Relaxed structures from a DFT study of acetic acid adsorbed on amorphous Si3N4 with 4.3 F and 4.3 NH per nm²

They can include metastable forms and reference structures, such as a clean host or a free molecule. Learned potentials proposed many of the starting structures, and made any amorphous part.

A slab (C2F5H22N41O2Si31), relaxed in r2SCAN+rVV10 with the first 39 atoms held:
103
Lattice="10.7284 0 0 0.5929 10.8538 0 0 0 30" pbc="T T F"
H 2.188 4.547 5
H 5.754 2.33 5.18
H 10.494 4.261 5.169
H 3.997 7.335 5.398
H 6.981 8.052 5.417
H 3.483 2.948 5.589
H 6.258 10.457 5.727
H 5.228 4.859 5.786
Si 1.007 4.577 5.898
H 1.956 8.568 6.009
H 10.335 1.802 6.179
N 3.734 6.919 6.282
Si 5.192 1.868 6.478
N 3.711 2.662 6.536
N 8.811 6.255 6.483
H 2.967 10.382 6.474
N 5.474 0.144 6.553
H 8.732 0.884 6.606
H 11.187 8.916 6.608
N 0.959 6.191 6.706
Si 7.428 7.49 6.714
N 8.138 0.096 6.828
Si 4.791 5.75 6.882
Si 2.231 7.385 6.867
N 10.335 8.554 7.019
N 1.193 3.546 7.276
Si 10.277 6.88 7.401
N 3.258 10.443 7.433
Si 10.619 2.415 7.501
N 6.178 6.616 7.522
Si 6.697 0.455 7.707
N 6.376 2.136 7.84
Si 2.889 3.427 7.774
Si 9.291 9.658 7.783
Si 8.696 4.95 7.914
N 7.897 8.588 7.904
N 9.094 3.269 7.985
N 3.942 4.813 8.137
N 2.371 7.853 8.543
Si 2.255 0.807 8.606
N 0.538 1.131 8.577
Si 3.464 9.266 8.65
Si 7.492 3.036 8.807
N 9.789 5.963 8.789
N 7.268 4.74 8.879
N 3.086 2.27 8.998
N 4.971 8.66 9.038
Si 6.638 8.919 9.038
Si 6.422 6.2 9.209
N 7.126 10.534 9.345
N 9.691 10.452 9.332
Si 3.911 5.107 9.823
N 3.385 10.585 9.822
Si 10.568 0.197 9.941
Si 1.939 7.096 10.105
N 7.057 7.581 10.068
N 5.012 6.29 10.227
N 2.279 5.354 10.261
N 7.775 2.456 10.409
Si 10.008 5.781 10.459
Si 8.445 10.315 10.521
Si 3.645 2.466 10.625
Si 4.672 7.931 10.638
N 4.622 3.815 10.651
N 11.08 7.089 10.726
N 10.481 4.131 10.821
N 1.034 9.712 10.814
N 3.022 7.969 11.133
N 4.741 1.274 11.204
N 10.448 1.385 11.241
Si 9.399 2.773 11.21
Si 4.398 10.701 11.199
Si 1.414 4.271 11.323
N 8.946 8.863 11.392
Si 6.464 1.75 11.477
N 2.182 2.725 11.546
N 8.697 6.031 11.539
Si 7.913 7.52 11.511
Si 10.644 8.592 11.48
H 4.969 4.103 11.559
N 5.27 9.28 11.59
N 7.374 0.386 11.88
Si 1.202 1.455 12.164
Si 2.221 9.162 12.218
H 8.636 5.413 12.336
N 2.346 0.042 12.354
H 5.599 9.19 12.541
F 6.299 2.776 12.681
F 8.962 3.065 12.715
F 1.395 4.946 12.769
F 7.007 7.565 12.833
H 8.01 10.788 12.78
N 0.737 8.696 12.982
H 2.771 0.095 13.319
O 3.181 8.602 13.633
F 0.809 1.755 13.665
H 0.75 8.005 13.718
C 3.974 9.127 14.526
O 4.343 10.304 14.523
H 5.145 7.45 15.07
C 4.457 8.148 15.553
H 3.624 7.56 15.936
H 4.971 8.665 16.358

A slab (C2F5H22N41O2Si31), relaxed in r2SCAN+rVV10 with the first 39 atoms held:
103
Lattice="10.7284 0 0 0.5929 10.8538 0 0 0 30" pbc="T T F"
H 2.188 4.547 5
H 5.754 2.33 5.18
H 10.494 4.261 5.169
H 3.997 7.335 5.398
H 6.981 8.052 5.417
H 3.483 2.948 5.589
H 6.258 10.457 5.727
H 5.228 4.859 5.786
Si 1.007 4.577 5.898
H 1.956 8.568 6.009
H 10.335 1.802 6.179
N 3.734 6.919 6.282
Si 5.192 1.868 6.478
N 3.711 2.662 6.536
N 8.811 6.255 6.483
H 2.967 10.382 6.474
N 5.474 0.144 6.553
H 8.732 0.884 6.606
H 11.187 8.916 6.608
N 0.959 6.191 6.706
Si 7.428 7.49 6.714
N 8.138 0.096 6.828
Si 4.791 5.75 6.882
Si 2.231 7.385 6.867
N 10.335 8.554 7.019
N 1.193 3.546 7.276
Si 10.277 6.88 7.401
N 3.258 10.443 7.433
Si 10.619 2.415 7.501
N 6.178 6.616 7.522
Si 6.697 0.455 7.707
N 6.376 2.136 7.84
Si 2.889 3.427 7.774
Si 9.291 9.658 7.783
Si 8.696 4.95 7.914
N 7.897 8.588 7.904
N 9.094 3.269 7.985
N 3.942 4.813 8.137
N 2.371 7.853 8.543
Si 2.267 0.799 8.617
N 0.543 1.138 8.559
Si 3.482 9.263 8.639
Si 7.495 3.032 8.817
N 9.795 5.959 8.792
N 7.269 4.739 8.883
N 3.085 2.269 9
N 4.979 8.64 9.024
Si 6.639 8.917 9.037
Si 6.42 6.198 9.21
N 7.106 10.531 9.342
N 9.645 10.513 9.314
Si 3.922 5.099 9.826
N 3.419 10.568 9.818
Si 10.525 0.257 9.89
Si 1.954 7.074 10.109
N 7.058 7.577 10.066
N 5.008 6.293 10.236
N 2.294 5.343 10.279
N 7.786 2.451 10.423
Si 10.017 5.757 10.46
Si 8.426 10.333 10.519
Si 3.659 2.457 10.627
N 4.64 3.808 10.642
Si 4.692 7.944 10.635
N 0.961 9.688 10.629
N 11.095 7.062 10.745
N 10.495 4.113 10.83
N 3.028 7.997 11.144
N 4.751 1.274 11.207
N 10.477 1.364 11.249
Si 9.418 2.749 11.233
Si 1.428 4.246 11.342
Si 4.396 10.704 11.263
Si 10.634 8.573 11.446
N 8.951 8.859 11.373
Si 6.467 1.742 11.491
H 4.989 4.093 11.55
N 8.706 6.024 11.534
Si 7.916 7.511 11.507
N 2.207 2.709 11.562
N 5.278 9.267 11.601
N 7.393 0.391 11.894
Si 2.134 9.358 11.86
Si 1.26 1.405 12.193
H 8.635 5.408 12.333
N 2.939 10.845 12.333
H 5.572 9.193 12.569
F 6.3 2.78 12.693
F 8.979 3.051 12.733
H 7.818 10.718 12.742
F 1.406 4.933 12.783
F 7.028 7.554 12.832
N 0.866 8.786 12.883
H 0.969 8.089 13.606
F 0.806 1.761 13.665
O 5.928 10.741 13.991
H 3.086 0.421 14.096
C 4.834 0.661 14.79
O 3.528 0.899 14.839
H 5.819 2.437 15.32
C 5.615 1.465 15.776
H 6.565 0.978 15.98
H 5.049 1.632 16.69

A slab (C2F5H22N41O2Si31), relaxed in r2SCAN+rVV10 with the first 39 atoms held:
103
Lattice="10.7284 0 0 0.5929 10.8538 0 0 0 30" pbc="T T F"
H 2.188 4.547 5
H 5.754 2.33 5.18
H 10.494 4.261 5.169
H 3.997 7.335 5.398
H 6.981 8.052 5.417
H 3.483 2.948 5.589
H 6.258 10.457 5.727
H 5.228 4.859 5.786
Si 1.007 4.577 5.898
H 1.956 8.568 6.009
H 10.335 1.802 6.179
N 3.734 6.919 6.282
Si 5.192 1.868 6.478
N 3.711 2.662 6.536
N 8.811 6.255 6.483
H 2.967 10.382 6.474
N 5.474 0.144 6.553
H 8.732 0.884 6.606
H 11.187 8.916 6.608
N 0.959 6.191 6.706
Si 7.428 7.49 6.714
N 8.138 0.096 6.828
Si 4.791 5.75 6.882
Si 2.231 7.385 6.867
N 10.335 8.554 7.019
N 1.193 3.546 7.276
Si 10.277 6.88 7.401
N 3.258 10.443 7.433
Si 10.619 2.415 7.501
N 6.178 6.616 7.522
Si 6.697 0.455 7.707
N 6.376 2.136 7.84
Si 2.889 3.427 7.774
Si 9.291 9.658 7.783
Si 8.696 4.95 7.914
N 7.897 8.588 7.904
N 9.094 3.269 7.985
N 3.942 4.813 8.137
N 2.371 7.853 8.543
Si 2.267 0.799 8.617
N 0.544 1.138 8.56
Si 3.482 9.263 8.639
Si 7.495 3.032 8.818
N 9.795 5.96 8.792
N 7.269 4.738 8.883
N 3.085 2.269 9
N 4.979 8.64 9.024
Si 6.639 8.917 9.037
Si 6.42 6.198 9.21
N 7.106 10.531 9.342
N 9.646 10.512 9.314
Si 3.922 5.099 9.826
N 3.419 10.568 9.818
Si 10.525 0.257 9.89
Si 1.954 7.074 10.109
N 7.057 7.577 10.066
N 5.008 6.292 10.237
N 2.294 5.343 10.28
N 7.787 2.452 10.423
Si 10.017 5.757 10.46
Si 8.427 10.333 10.519
Si 3.659 2.457 10.627
N 4.641 3.807 10.641
Si 4.692 7.943 10.635
N 0.962 9.688 10.63
N 11.095 7.062 10.745
N 10.495 4.113 10.831
N 3.028 7.997 11.145
N 4.751 1.273 11.208
N 10.477 1.365 11.249
Si 9.418 2.749 11.233
Si 1.428 4.246 11.342
Si 4.396 10.704 11.263
Si 10.634 8.573 11.447
N 8.952 8.859 11.373
Si 6.467 1.742 11.492
H 4.99 4.093 11.549
N 8.706 6.024 11.535
Si 7.917 7.512 11.507
N 2.207 2.709 11.563
N 5.279 9.266 11.601
N 7.394 0.391 11.893
Si 2.135 9.358 11.861
Si 1.261 1.405 12.193
H 8.637 5.41 12.335
N 2.94 10.845 12.334
H 5.574 9.193 12.568
F 6.3 2.777 12.696
F 8.979 3.051 12.734
H 7.82 10.716 12.741
F 1.405 4.933 12.783
F 7.029 7.556 12.833
N 0.866 8.786 12.884
H 0.969 8.089 13.607
F 0.806 1.762 13.665
O 5.935 10.74 13.991
H 3.098 0.435 14.099
C 4.85 0.675 14.781
O 3.546 0.923 14.831
H 5.551 2.53 15.51
H 6.674 1.172 15.755
C 5.631 1.473 15.772
H 5.208 1.351 16.769

A slab (C2F5H22N41O2Si31), relaxed in r2SCAN+rVV10 with the first 39 atoms held:
103
Lattice="10.7284 0 0 0.5929 10.8538 0 0 0 30" pbc="T T F"
H 2.188 4.547 5
H 5.754 2.33 5.18
H 10.494 4.261 5.169
H 3.997 7.335 5.398
H 6.981 8.052 5.417
H 3.483 2.948 5.589
H 6.258 10.457 5.727
H 5.228 4.859 5.786
Si 1.007 4.577 5.898
H 1.956 8.568 6.009
H 10.335 1.802 6.179
N 3.734 6.919 6.282
Si 5.192 1.868 6.478
N 3.711 2.662 6.536
N 8.811 6.255 6.483
H 2.967 10.382 6.474
N 5.474 0.144 6.553
H 8.732 0.884 6.606
H 11.187 8.916 6.608
N 0.959 6.191 6.706
Si 7.428 7.49 6.714
N 8.138 0.096 6.828
Si 4.791 5.75 6.882
Si 2.231 7.385 6.867
N 10.335 8.554 7.019
N 1.193 3.546 7.276
Si 10.277 6.88 7.401
N 3.258 10.443 7.433
Si 10.619 2.415 7.501
N 6.178 6.616 7.522
Si 6.697 0.455 7.707
N 6.376 2.136 7.84
Si 2.889 3.427 7.774
Si 9.291 9.658 7.783
Si 8.696 4.95 7.914
N 7.897 8.588 7.904
N 9.094 3.269 7.985
N 3.942 4.813 8.137
N 2.371 7.853 8.543
Si 2.268 0.798 8.618
N 0.543 1.14 8.561
Si 3.484 9.263 8.638
Si 7.495 3.033 8.817
N 9.795 5.959 8.792
N 7.269 4.739 8.884
N 3.084 2.271 9.001
N 4.98 8.638 9.027
Si 6.639 8.917 9.038
Si 6.419 6.199 9.211
N 7.106 10.531 9.344
N 9.645 10.516 9.314
Si 3.922 5.101 9.825
N 3.427 10.567 9.811
Si 10.526 0.258 9.894
Si 1.954 7.075 10.111
N 7.059 7.576 10.067
N 5.008 6.294 10.24
N 2.295 5.343 10.281
N 7.783 2.45 10.425
Si 10.017 5.755 10.46
Si 8.429 10.328 10.518
Si 3.656 2.459 10.628
N 4.643 3.807 10.639
Si 4.69 7.947 10.64
N 0.959 9.683 10.623
N 11.095 7.058 10.746
N 10.495 4.111 10.833
N 3.027 7.999 11.146
N 4.747 1.275 11.211
Si 9.422 2.746 11.238
N 10.482 1.363 11.257
Si 1.428 4.247 11.345
Si 4.384 10.706 11.269
Si 10.634 8.571 11.444
N 8.952 8.857 11.373
Si 6.464 1.73 11.476
H 4.985 4.104 11.546
N 8.705 6.021 11.534
Si 7.917 7.509 11.507
N 2.209 2.713 11.568
N 5.277 9.271 11.61
N 7.391 0.386 11.893
Si 2.131 9.364 11.859
Si 1.273 1.4 12.206
H 8.644 5.411 12.338
N 2.93 10.846 12.314
H 5.552 9.185 12.583
F 6.298 2.762 12.703
F 8.972 3.051 12.735
H 7.825 10.712 12.741
F 1.402 4.937 12.785
F 7.029 7.552 12.834
N 0.863 8.788 12.882
H 0.969 8.087 13.601
F 0.81 1.77 13.675
H 5.086 2.225 14.072
O 5.805 10.796 14.057
C 4.403 0.589 14.697
O 4.379 1.924 14.671
H 2.375 0.405 15.286
H 3.958 9.789 15.532
C 3.349 0.02 15.586
H 3.528 0.345 16.612

A slab (C2F5H22N41O2Si31), relaxed in r2SCAN+rVV10 with the first 39 atoms held:
103
Lattice="10.7284 0 0 0.5929 10.8538 0 0 0 30" pbc="T T F"
H 2.188 4.547 5
H 5.754 2.33 5.18
H 10.494 4.261 5.169
H 3.997 7.335 5.398
H 6.981 8.052 5.417
H 3.483 2.948 5.589
H 6.258 10.457 5.727
H 5.228 4.859 5.786
Si 1.007 4.577 5.898
H 1.956 8.568 6.009
H 10.335 1.802 6.179
N 3.734 6.919 6.282
Si 5.192 1.868 6.478
N 3.711 2.662 6.536
N 8.811 6.255 6.483
H 2.967 10.382 6.474
N 5.474 0.144 6.553
H 8.732 0.884 6.606
H 11.187 8.916 6.608
N 0.959 6.191 6.706
Si 7.428 7.49 6.714
N 8.138 0.096 6.828
Si 4.791 5.75 6.882
Si 2.231 7.385 6.867
N 10.335 8.554 7.019
N 1.193 3.546 7.276
Si 10.277 6.88 7.401
N 3.258 10.443 7.433
Si 10.619 2.415 7.501
N 6.178 6.616 7.522
Si 6.697 0.455 7.707
N 6.376 2.136 7.84
Si 2.889 3.427 7.774
Si 9.291 9.658 7.783
Si 8.696 4.95 7.914
N 7.897 8.588 7.904
N 9.094 3.269 7.985
N 3.942 4.813 8.137
N 2.371 7.853 8.543
Si 2.255 0.807 8.606
N 0.538 1.131 8.577
Si 3.463 9.266 8.65
Si 7.492 3.036 8.807
N 9.789 5.963 8.789
N 7.268 4.74 8.879
N 3.086 2.27 8.998
N 4.971 8.66 9.038
Si 6.638 8.919 9.038
Si 6.422 6.2 9.209
N 7.126 10.534 9.345
N 9.691 10.452 9.332
Si 3.911 5.107 9.823
N 3.385 10.585 9.822
Si 10.568 0.197 9.941
Si 1.939 7.096 10.105
N 7.057 7.581 10.067
N 5.012 6.29 10.227
N 2.279 5.354 10.261
N 7.775 2.456 10.409
Si 10.008 5.781 10.458
Si 8.444 10.315 10.521
Si 3.645 2.465 10.625
Si 4.672 7.931 10.638
N 4.622 3.815 10.651
N 11.08 7.089 10.725
N 10.481 4.131 10.821
N 1.034 9.712 10.814
N 3.022 7.969 11.133
N 4.741 1.274 11.204
N 10.448 1.385 11.241
Si 9.399 2.773 11.21
Si 4.398 10.701 11.199
Si 1.414 4.271 11.323
N 8.945 8.863 11.392
Si 6.464 1.75 11.477
N 2.182 2.725 11.546
N 8.697 6.031 11.539
Si 7.913 7.52 11.511
Si 10.644 8.592 11.48
H 4.969 4.102 11.559
N 5.27 9.279 11.59
N 7.374 0.386 11.88
Si 1.202 1.455 12.164
Si 2.221 9.162 12.219
H 8.637 5.413 12.336
N 2.346 0.042 12.354
H 5.598 9.19 12.542
F 6.299 2.776 12.681
F 8.962 3.065 12.715
F 1.395 4.946 12.769
F 7.007 7.565 12.833
H 8.01 10.788 12.78
N 0.737 8.696 12.982
H 2.771 0.095 13.319
O 3.179 8.601 13.633
F 0.809 1.755 13.665
H 0.749 8.006 13.718
C 3.976 9.122 14.525
O 4.352 10.297 14.52
H 5.1 7.411 15.067
C 4.451 8.142 15.554
H 3.606 7.59 15.966
H 5 8.651 16.34

A slab (C2F5H22N41O2Si31), relaxed in r2SCAN+rVV10 with the first 39 atoms held:
103
Lattice="10.7284 0 0 0.5929 10.8538 0 0 0 30" pbc="T T F"
H 2.188 4.547 5
H 5.754 2.33 5.18
H 10.494 4.261 5.169
H 3.997 7.335 5.398
H 6.981 8.052 5.417
H 3.483 2.948 5.589
H 6.258 10.457 5.727
H 5.228 4.859 5.786
Si 1.007 4.577 5.898
H 1.956 8.568 6.009
H 10.335 1.802 6.179
N 3.734 6.919 6.282
Si 5.192 1.868 6.478
N 3.711 2.662 6.536
N 8.811 6.255 6.483
H 2.967 10.382 6.474
N 5.474 0.144 6.553
H 8.732 0.884 6.606
H 11.187 8.916 6.608
N 0.959 6.191 6.706
Si 7.428 7.49 6.714
N 8.138 0.096 6.828
Si 4.791 5.75 6.882
Si 2.231 7.385 6.867
N 10.335 8.554 7.019
N 1.193 3.546 7.276
Si 10.277 6.88 7.401
N 3.258 10.443 7.433
Si 10.619 2.415 7.501
N 6.178 6.616 7.522
Si 6.697 0.455 7.707
N 6.376 2.136 7.84
Si 2.889 3.427 7.774
Si 9.291 9.658 7.783
Si 8.696 4.95 7.914
N 7.897 8.588 7.904
N 9.094 3.269 7.985
N 3.942 4.813 8.137
N 2.371 7.853 8.543
Si 2.267 0.799 8.617
N 0.543 1.138 8.56
Si 3.482 9.263 8.639
Si 7.495 3.032 8.817
N 9.795 5.959 8.792
N 7.269 4.738 8.883
N 3.085 2.269 9.001
N 4.979 8.64 9.023
Si 6.639 8.917 9.037
Si 6.421 6.198 9.21
N 7.106 10.531 9.342
N 9.645 10.512 9.314
Si 3.922 5.099 9.826
N 3.419 10.568 9.818
Si 10.525 0.257 9.89
Si 1.954 7.074 10.109
N 7.058 7.577 10.066
N 5.008 6.292 10.237
N 2.294 5.343 10.279
N 7.787 2.451 10.423
Si 10.017 5.757 10.46
Si 8.427 10.333 10.519
Si 3.659 2.457 10.627
N 4.64 3.807 10.642
Si 4.692 7.943 10.635
N 0.962 9.689 10.63
N 11.095 7.062 10.745
N 10.495 4.113 10.831
N 3.028 7.997 11.144
N 4.751 1.273 11.209
N 10.477 1.365 11.249
Si 9.418 2.749 11.233
Si 1.428 4.246 11.342
Si 4.397 10.704 11.262
Si 10.634 8.573 11.446
N 8.952 8.858 11.373
Si 6.467 1.742 11.491
H 4.988 4.094 11.55
N 8.706 6.024 11.534
Si 7.917 7.511 11.507
N 2.207 2.709 11.563
N 5.279 9.266 11.6
N 7.393 0.391 11.894
Si 2.135 9.358 11.86
Si 1.261 1.405 12.193
H 8.636 5.409 12.334
N 2.94 10.845 12.334
H 5.574 9.194 12.567
F 6.301 2.778 12.694
F 8.979 3.051 12.734
H 7.818 10.716 12.742
F 1.406 4.934 12.783
F 7.028 7.554 12.832
N 0.866 8.786 12.883
H 0.969 8.089 13.607
F 0.806 1.762 13.665
O 5.936 10.716 13.997
H 3.103 0.429 14.09
C 4.849 0.642 14.796
O 3.549 0.903 14.834
H 5.953 2.352 15.306
C 5.64 1.424 15.792
H 6.533 0.872 16.07
H 5.042 1.679 16.663

A slab (C2F5H22N41O2Si31), relaxed in r2SCAN+rVV10 with the first 39 atoms held:
103
Lattice="10.7284 0 0 0.5929 10.8538 0 0 0 30" pbc="T T F"
H 2.188 4.547 5
H 5.754 2.33 5.18
H 10.494 4.261 5.169
H 3.997 7.335 5.398
H 6.981 8.052 5.417
H 3.483 2.948 5.589
H 6.258 10.457 5.727
H 5.228 4.859 5.786
Si 1.007 4.577 5.898
H 1.956 8.568 6.009
H 10.335 1.802 6.179
N 3.734 6.919 6.282
Si 5.192 1.868 6.478
N 3.711 2.662 6.536
N 8.811 6.255 6.483
H 2.967 10.382 6.474
N 5.474 0.144 6.553
H 8.732 0.884 6.606
H 11.187 8.916 6.608
N 0.959 6.191 6.706
Si 7.428 7.49 6.714
N 8.138 0.096 6.828
Si 4.791 5.75 6.882
Si 2.231 7.385 6.867
N 10.335 8.554 7.019
N 1.193 3.546 7.276
Si 10.277 6.88 7.401
N 3.258 10.443 7.433
Si 10.619 2.415 7.501
N 6.178 6.616 7.522
Si 6.697 0.455 7.707
N 6.376 2.136 7.84
Si 2.889 3.427 7.774
Si 9.291 9.658 7.783
Si 8.696 4.95 7.914
N 7.897 8.588 7.904
N 9.094 3.269 7.985
N 3.942 4.813 8.137
N 2.371 7.853 8.543
Si 2.262 0.801 8.614
N 0.539 1.133 8.57
Si 3.479 9.268 8.642
Si 7.493 3.034 8.814
N 9.792 5.962 8.791
N 7.27 4.74 8.885
N 3.082 2.272 9.003
N 4.979 8.649 9.036
Si 6.641 8.918 9.04
Si 6.419 6.201 9.211
N 7.119 10.532 9.345
N 9.677 10.472 9.33
Si 3.918 5.102 9.825
N 3.411 10.571 9.806
Si 10.552 0.233 9.928
Si 1.947 7.08 10.102
N 7.062 7.579 10.068
N 5.007 6.296 10.235
N 2.286 5.346 10.27
N 7.778 2.446 10.415
Si 10.008 5.763 10.46
Si 8.435 10.328 10.518
Si 3.648 2.462 10.633
N 4.637 3.809 10.643
Si 4.673 7.946 10.639
N 11.086 7.071 10.735
N 10.485 4.122 10.831
N 0.984 9.703 10.762
N 3.015 7.973 11.144
N 4.732 1.267 11.218
Si 9.412 2.753 11.227
N 10.47 1.378 11.254
Si 1.42 4.256 11.336
Si 4.341 10.71 11.267
Si 10.624 8.574 11.445
N 8.94 8.866 11.397
Si 6.451 1.744 11.477
N 8.705 6.034 11.546
Si 7.906 7.517 11.517
N 2.199 2.727 11.57
H 4.98 4.098 11.553
N 5.255 9.278 11.62
N 7.381 0.393 11.888
Si 2.185 9.271 12.042
Si 1.258 1.412 12.196
N 2.31 0.017 12.317
H 8.619 5.399 12.328
H 5.353 9.096 12.613
F 6.297 2.772 12.686
F 8.962 3.062 12.725
F 1.391 4.964 12.773
F 7.016 7.556 12.845
H 7.922 10.73 12.753
N 0.794 8.647 12.956
H 0.946 7.752 13.414
F 0.781 1.78 13.665
O 3.331 8.733 13.752
H 1.222 9.436 14.389
C 3.022 9.144 14.882
O 1.833 9.576 15.193
H 4.86 8.547 15.766
C 4.025 9.209 15.979
H 4.392 10.238 16.029
H 3.568 8.974 16.938
